Simulation summary

formula & system & method & remark & net spin moment (charge +1) [μB] \\
\hline
diamond cubic elemental silicon & Ga_{Si}-Cᵢ complex & hybrid DFT (HSE06) & the host may rearrange around Ga_Si–C_i(+1) & 0 \\